DFT results

optB88-vdW gives B2BrI5 (Pm) (at 8 GPa) a lowest zone-center optical phonon frequency (negative if imaginary) of 58.09 cm-1.

HSE06 gives tetragonal ZrHfCN (I$\bar{4}$m2) a volume per atom of 12.2 A^3/atom.